DFT results

crystal, space group, case, method, remark, result
GaInZnO4, R3m, K substituting for In, DD-RSH-CAM, a further charge may be stable, q_max (stable charge states) 0.00 e; lowest stable charge state -2 e
AlN(10-10) with full OH coverage of the surface Al sites and full H coverage of the surface N sites (one per site), -, "reaction O-H* + HfCl4 → O-HfCl3* + HCl (first ligand exchange), 0.93 nm² surface cell", RPBE//r2SCAN+rVV10, not checked against measurements; other bonds change too, energy change on going from the separated reactants to the separated products -0.13 eV
H interstitial at the interface of coherently strained Si0.5Ge0.5 on Si(001), -, "1.4 Å into the Si from interface 1, bonded to 2 Si at charge +1, bonded to 1 Si at charge -1", r²SCAN, one site in one model; the same calculation in HSE06 missed its lab check, "ε(+1/-1) − E_VBM, Si0.5Ge0.5 0.01 eV"
bare Cu(111) surface, -, "reaction HfCp(NMe2)3 → Hf(C5H5)(NMe2)2* + NMe2* (HfCp(NMe2)3 = (cyclopentadienyl)tris(dimethylamido)hafnium) at a full inhibitor layer of 3-hexyne (bound by hexyne → C6H9* + ½ H2; 2.7 per nm²), less one molecule per cell,, 1.48 nm² supercell", rev-vdW-DF2//r2SCAN+rVV10, "not checked against measurements; an unconfirmed saddle; the inhibitors move aside, over an unknown barrier", "TS energy relative to separated reactants 1.29 eV; ΔE‡ (from the adsorbed state) 2.14 eV; E_TS(inhibited) − E_TS(uninhibited), each at its best site 1.49 eV"
tBuCOOH adsorbed on amorphous SiO2 with 2.1 OSiMe3 and 2.1 OH per nm², -, "undissociated, 0.69 molecules/nm²", ωB97M-V//r2SCAN+rVV10, "not checked against measurements; distant slab atoms move, so it may depend on the cell's size; one small patch, and a learned potential made the glass; the surface is metastable, as it has a lower form; at best metastable, as a reacted form is lower in r2SCAN+rVV10", "electronic adsorption energy ΔE_ads, exothermic negative -0.82 eV"
bare Ru(0001) surface, -, "triethylaluminium adsorbed on a full inhibitor layer of aniline (bound by aniline → C6H6N* + ½ H2; 1.9 per nm²), less one molecule per cell,, surface cell area 1.57 nm², p = 10 Pa", transition-state theory on r2SCAN+rVV10, not checked against measurements; with estimated vibrations, "log10 of the equilibrium fractional coverage of the molecular (non-dissociated) precursor state at 250 °C, ignoring its reactions 0.0"
aqueous cleavage of the Ge-Ge bond of Ge(OGeH3)3-GeH3 (a cluster model of germanium under its native oxide) by OH⁻, -, "associative attack at 1 molar etchant, with 3 more water molecules included explicitly", ωB97M-V/SMD//B3LYP-D4, this method missed its lab check; the change with temperature is unreliable; ωB97M-V's barriers for Ge and SiGe are far above those from measured etch rates, Gibbs free energy barrier at 80 °C (largest rise from the reactants or any preceding minimum) 86.3 kJ/mol; log10 of the Eyring rate constant per bond (s⁻¹) at 80 °C and 1 M etchant 0.1
non-crystalline Ga2O3, -, "Ga atom (neighbours O at 1.87, 1.88, 1.93, 1.98 and 2.02 Å; nearest metal Ga at 2.82 Å; 2.64 Å from the defect) at interstitial H (charge +1; as a hydroxyl; nearest metals Ga at 2.5 Å, Ga at 2.6 Å, Ga at 2.9 Å, Ga at 3.0 Å and Ga at 3.3 Å)", LAK on r2SCAN geometries, such values missed their lab check; a learned potential made the glass, quadrupole interaction constant C_Q of the ⁷¹Ga nucleus -13.5 MHz; asymmetry parameter of the nuclear quadrupole interaction 0.10
gas-phase dissociative ionization e⁻ + HfF(NMe2) → HfF + NMe2⁺ + 2 e⁻, -, -, ωB97M-V//ωB97X-D3(BJ), "not checked against measurements; a ground state's spin is unsure; the ion is taken intact, though it has a lower isomer", thermochemical threshold at 0 K 12.64 eV
bromine–molybdenum neutral-atom pair in isolation, -, "lowest-lying state found, central collision (b = 0), energy in the centre-of-mass frame", scalar-relativistic r2SCAN, not checked against measurements, closest-approach distance at 1000 eV 0.633 Å; closest-approach distance at 3000 eV 0.4562 Å
WO(OH)Cl2_ads on tungsten (110), -, -, optB88-vdW//rev-vdW-DF2, "the same calculation in rev-vdW-DF2 missed its lab check; some starts fell apart, so it may be short-lived", "energy of formation from W(s), HCl(g), H2O(g) and H2(g) -5.18 eV"
an O vacancy near the interface of HfO2/SiO2 on Si(001), -, "2.6 Å into the amorphous SiO2 from interface 1, the upper (001) face of Si against SiO2, total charge 0, reaction: among the atoms of Si-Si + HF, a step that breaks F-H and forms Hf-O, O-Hf, Si-H and Si-F", r²SCAN, one path at one site in one model; the reactants have a lower arrangement; not checked against measurements, ΔE_rxn -3.74 eV
amorphous MoO3 with 4.1 OH per nm² (a model of molybdenum's native oxide), -, "inhibitor layer of acetic acid (bound by AcOH + OH* → C2H3O2* + H2O), 1.46 nm² cell", optB88-vdW//r2SCAN+rVV10, r2SCAN+rVV10 missed its lab check on layers' densities and losses; one patch of a glass that a learned potential made; the full layer is unfavourable at 200 °C and 100 Pa, "areal density at saturation (limit: no sites left, or further molecules bound more than 0.6 eV less strongly than the first) 3.4 molecules per nm²"
Ti substituting for Ru at the Σ3 (112)[1-10] symmetric tilt grain boundary in CsCl-type RuAl, -, "substituting on the most open Ru site, one solute atom per 0.87 nm²", r²SCAN, not checked against measurements; the host has moments that may be an artifact, ΔE_seg from a substitutional site in bulk RuAl (negative = attractive) 0.07 eV
HfF4 in the amorphous phase, -, "ligand transfer F* + Si(CH3)4 → CH3* + SiF(CH3)3, which hands CH3 to a top Hf atom (originally bonded to 6 F), 1.39 nm² surface cell", transition-state theory on rev-vdW-DF2//r2SCAN+rVV10, r2SCAN+rVV10 missed its lab check on barriers; one site of one small amorphous model; the barrier may be largely the molecule's release from another site, log10 of the kinetic constant in s⁻¹ for the adsorbed molecule passing over the barrier at 150 °C -4.3; log10 of the kinetic constant in s⁻¹ for the adsorbed molecule passing over the barrier at 250 °C -1.3; log10 of the kinetic constant in s⁻¹ for the adsorbed molecule passing over the barrier at 350 °C 0.7
AbC CbA-stacked bilayer PtS2 with antiparallel layer orientation, -, "-2% equibiaxial strain, bottom-up stacking notation, uppercase anions", rev-vdW-DF2, not checked against measurements; sensitive to the choice of valence shells, total energy relative to the AbC AcB stacking 93.77 meV per unit cell; interlayer spacing d (between the facing atomic planes) 3.665 Å
freestanding (-111)-oriented monoclinic HfO2 (P21/c) thin film with a thickness of 2 cation layers, -, before adsorption, HSE06 on r2SCAN+rVV10 geometries, not checked against measurements; the k-mesh can miss a band edge, ionisation energy (mean of both faces) 7.48 eV; electron affinity E_vac − E_C (avg. of both sides) 2.08 eV; calculated energy band gap (counting any surface states) 5.40 eV
TiSi2, Fddd, "C54 structure, axes b < a < c, in shear on (001) along [110], other stresses relaxed", RPBE, the same calculation in r2SCAN missed its lab check, ideal shear strength τ_max (first peak of true stress vs. strain) 14.7 GPa
gas-phase reaction Al(hfac)Cl2 → Al(CF3C(O)CHCO)Cl2 + CF3, -, hfac: hexafluoroacetylacetonate, CCSD(T)//PBE0-D3(BJ), not checked against measurements, enthalpy change for the reaction at 298 K 394.8 kJ/mol
Pca2₁ ZrO2 with 3.12% Sc on cation sites and 1.56% F on anion sites, -, "0 GPa, one Zr31ScO63F quasirandom supercell, spatially uniform +P to −P switching, cross-plane oxygen motion through Pbcm", r²SCAN, the same calculation in r2SCAN+rVV10 missed its lab check; real films switch at far lower fields, "intrinsic coercive field from the maximum slope of the switching path, forward 14.3 MV/cm; theoretical intrinsic coercivity from the steepest slope of the polarization-reversal path, backward 14.3 MV/cm"
In-Ga-O in the amorphous phase (In:Ga at. ratio 1:5), -, "Ga atom (neighbours O at 1.77, 1.83 and 1.93 Å; H at 1.75 Å; nearest metal Ga at 3.14 Å; 1.75 Å from the defect) with the most spin in its sphere at an O vacancy holding two H (charge +1; as H2; the missing O was bonded to 1 In and 2 Ga; nearest metals Ga at 1.9 Å, Ga at 2.2 Å, In at 2.4 Å, Ga at 3.3 Å and Ga at 3.6 Å)", r²SCAN, a learned potential made the glass; this form is never the stable one in HSE06, s-projected atomic spin population (PAW sphere) 0.070 electrons; l = 1 projected spin population in the atom's PAW augmentation sphere 0.101 electrons; spin-up minus spin-down d occupation in the atom's PAW sphere 0.015 electrons
Ga3Pd5, Pbam, "r²SCAN meta-GGA geometry, axes labelled b, a, c from longest to shortest", PBEsol, -, "product of bulk resistivity and electron mean free path for current along a, with constant mean free path 19.4 ×10⁻¹⁶ Ω m²; resistivity–mean free path product for transport along b, constant-λ approximation 20.3 ×10⁻¹⁶ Ω m²; c-axis ρ₀λ figure of merit in the constant-mean-free-path approximation 15.0 ×10⁻¹⁶ Ω m²; resistivity × mean free path (constant MFP, based on direction-averaged conductivity) 17.9 ×10⁻¹⁶ Ω m²"
dissociation of adsorbed CHC(CH)N into adsorbed CHCCH and N on Mo(111), -, -, RPBE//rev-vdW-DF2, not checked against measurements, reaction energy with each species adsorbed separately -0.65 eV
thermal ALD cycle IrF6 → purge → AlI3 → purge → H2 → purge for IrAl on the Al/Ir-terminated (110) surface of IrAl, -, "doses: 10 Pa for 2 s then 100 Pa for 10 s then 100 Pa for 10 s, with 5 s purges", a mean-field microkinetic model on RPBE//rev-vdW-DF2 (worse than guessing on published processes), "this model missed its lab check; saturation is unsure, as dense layers rebuild the surface; no growth of IrAl; that may be false, as this functional puts deposition too far uphill; not yet steady", net Al loading per cycle at T = 100 °C -0.043 atoms/nm²; net Ir loading per cycle at T = 100 °C 0.00 atoms/nm²